Calculated properties

amorphous SiO2 with 4.1 OH per nm², reaction Ru(PhEt)(Et-chd) → Ru(PhEt)* + Et-chd (Ru(PhEt)(Et-chd) = (1-ethyl-1,4-cyclohexadiene)(ethylbenzene)ruthenium) at a full inhibitor layer of butylphosphonic acid (bound by BuPO3H2 + OH* → PC4H10O3* + H2O; 3.4 per nm²), 1.45 nm² cell; r²SCAN+rVV10 (remark: not checked against measurements; from a constrained structure, not a true saddle; one patch of a glass that a learned potential made; the constraint may raise the top; the slab has a lower form; the true top may be higher); transition-state energy relative to the separated reactants 3.47 eV; reaction barrier from the adsorbed state 4.41 eV; ΔETS = ETS(with inhibitor) − ETS(without inhibitor), best site on each surface 3.16 eV
amorphous Si3N4 with 4.3 NH2 and 4.3 NH per nm², reaction N-[C4H8O]* + Ru(EtCp)(dmpd) → N-Ru(EtCp)* + [C4H8O]dmpd* (Ru(EtCp)(dmpd) = (2,4-dimethylpentadienyl)(ethylcyclopentadienyl)ruthenium) at a full inhibitor layer of butanal (bound by butanal → C4H8O*; 0.9 per nm²), 1.16 nm² cell; r²SCAN+rVV10 (remark: not checked against measurements; from a constrained structure, not a true saddle; its edge-sharing tetrahedra may be unusually reactive; one patch of a glass that a learned potential made; the slab has a lower form); transition-state energy relative to the separated reactants 5.48 eV
a-HfO2, reaction Hf-O + H2 → Hf-H + H-O of one molecule with one Hf-O bond, one typical site: 2 Å bond, attacked Hf with 5 O neighbors, leaving O with 4 Hf neighbors, angles to the bond 102°, 108° and 123°; PBE0-D3(BJ) on r²SCAN+rVV10 geometries (remark: barely checked against measurements; a learned potential made the glass; other bonds change too; probably about 0.2 eV too low, to judge by coupled cluster on molecules; the search is unsure in glasses with a metal; the attacked bond doesn't fully break; a higher saddle may lie on the way); energy of the activated complex relative to the free gas and the bare glass 1.77 eV
bare Cu(111), reaction RuO4 → RuO3* + O* at a full inhibitor layer of (dimethylamino)dimethyl(octyl)silane (bound by SiMe2(nOct)(NMe2) → SiC12H28N* + ½ H2; 1.3 per nm²), less one molecule per cell,, 1.48 nm² cell; optB88-vdW//r²SCAN+rVV10 (remark: not checked against measurements); transition-state energy relative to the separated reactants -2.27 eV; reaction barrier from the adsorbed state 0.79 eV; ΔETS = ETS(with inhibitor) − ETS(without inhibitor), best site on each surface -0.37 eV; reaction energy before product desorption, relative to the separated reactants -2.63 eV
native oxide of tungsten, modeled as amorphous WO3 with 4.1 OH per nm², reaction Ru(tmm)(CO)3 → Ru(tmm)(CO)2* + CO (Ru(tmm)(CO)3 = tricarbonyl(trimethylenemethane)ruthenium) at a full inhibitor layer of (dimethylamino)trimethylsilane (bound by SiMe3(NMe2) + H* → SiC3H9* + C2H7N; 2.7 per nm²), less one molecule per cell,, surface cell area 1.46 nm²; HSE06-D3(BJ)//r²SCAN+rVV10 (remark: not checked against measurements; an unconfirmed saddle; one patch of a glass that a learned potential made); transition-state energy relative to the separated reactants 0.95 eV; reaction barrier from the adsorbed state 1.77 eV; ΔETS = ETS(with inhibitor) − ETS(without inhibitor), best site on each surface -0.10 eV
W(110) (clean surface), reaction [C2H5O]* + Hf(MeCp)2Me(OMe) → Me* + [C2H5O]Hf(MeCp)2(OMe) (Hf(MeCp)2Me(OMe) = methoxo(methyl)bis(methylcyclopentadienyl)hafnium) at a full inhibitor layer of ethanol (bound by EtOH → C2H5O* + ½ H2; 6.7 per nm²), less one molecule per cell,, surface cell area 1.48 nm²; r²SCAN+rVV10 (remark: not checked against measurements; a higher saddle may lie on the way; an inhibitor lifts off the surface, over an unknown barrier; includes a rearrangement of the surface; the reference layer relaxed to a lower form; the top may be a constrained point on the way into the layer); transition-state energy relative to the separated reactants 2.11 eV
fluorinated β-Ga2O3(010), with 11.6 F per nm², ligand transfer F* + Al(C2H5)3 → C2H5* + AlF(C2H5)2, which hands C2H5 to a top Ga atom (originally bonded to 3 F and 2 O), 1.37 nm² cell; r²SCAN+rVV10 (remark: this method missed its lab check on barriers; the saddle may be that of another motion; the surface is metastable, as it has a lower form); transition-state energy relative to the separated reactants -2.48 eV; activation energy of the reverse reaction, measured from the adsorbed products 0.69 eV; overall activation energy with desorption included, taken as the largest climb from any state to a later one 1.95 eV
Ru(0001) (clean surface), reaction Hf(NO3)4 → HfN4O12* (with its ring open) at a full inhibitor layer of butanethiol (bound by BuSH → C4H9S* + ½ H2; 5.7 per nm²), less one molecule per cell,, surface cell area 1.57 nm²; rev-vdW-DF2//r²SCAN+rVV10 (remark: not checked against measurements; from a constrained structure, not a true saddle; the inhibitors move aside, over an unknown barrier; the top may be a constrained point on the way into the layer); transition-state energy relative to the separated reactants -0.60 eV
amorphous H12Si108 (a-Si:H, 10 at.% H), reaction Si-Si + H2 → Si-H + H-Si of one molecule with one Si-Si bond, one site selected for a low TS, d(Si–Si) = 2.37 Å, neighbors: 4 Si (attacked atom), 4 Si (leaving atom), angles to the bond at the leaving atom = 84°, 121°, 131°; r²SCAN on r²SCAN+rVV10 geometries (remark: barely checked against measurements; a learned potential made the glass; other bonds change too; some cells of the glass have a lower form; probably about 0.2 eV too low, to judge by coupled cluster on molecules; the highest of 2 saddles; a higher saddle may lie on the way); energy of the activated complex relative to the free gas and the bare glass 1.14 eV
amorphous Al2O3 with 7.2 OH per nm², reaction Mo(C6H6)2 → Mo(C6H6)* + C6H6 at a full inhibitor layer of bis(dimethylamino)dimethylsilane (bound by SiMe2(NMe2)2 + H* → SiC4H12N* + C2H7N; 1.8 per nm²), 1.11 nm² cell; optB88-vdW//r²SCAN+rVV10 (remark: not checked against measurements; a structure isn't fully relaxed; from a constrained structure, not a true saddle; one patch of a glass that a learned potential made; the slab has a lower form); transition-state energy relative to the separated reactants 0.81 eV; ΔETS = ETS(with inhibitor) − ETS(without inhibitor), best site on each surface 0.18 eV
bare Mo(110), reaction Ru(EtCp)(NC4H4) → Ru(EtCp)* + NC4H4* (Ru(EtCp)(NC4H4) = (ethylcyclopentadienyl)(pyrrolyl)ruthenium), 1.12 nm² cell; rev-vdW-DF2//r²SCAN+rVV10 (remark: r2SCAN+rVV10 missed its lab check on barriers; a higher saddle may lie on the way); transition-state energy relative to the separated reactants -3.91 eV
Pt(111) (clean surface), reaction Ru(tmm)(CO)3 → Ru(tmm)(CO)2* + CO* (Ru(tmm)(CO)3 = tricarbonyl(trimethylenemethane)ruthenium) at a full inhibitor layer of butanethiol (bound by BuSH → C4H9S* + ½ H2; 5.4 per nm²), surface cell area 1.67 nm²; optB88-vdW//r²SCAN+rVV10 (remark: not checked against measurements; from a constrained structure, not a true saddle); transition-state energy relative to the separated reactants 2.93 eV; reaction barrier from the adsorbed state 3.48 eV; ΔETS = ETS(with inhibitor) − ETS(without inhibitor), best site on each surface 5.96 eV
amorphous Ta2O5 with 4.7 OH per nm², carrying the product of O-H* + Ru(EtCp)2 → O-Ru(EtCp)* + EtCpH, reaction Ru(EtCp)* + H2 → RuH(EtCp)* + H* (with that H on an atom that held the fragment), 1.27 nm² cell; ωB97M-V//r²SCAN+rVV10 (remark: not checked against measurements; one patch of a glass that a learned potential made; the slab has a lower form); transition-state energy relative to the separated reactants 0.87 eV; reaction energy before product desorption, relative to the separated reactants 0.21 eV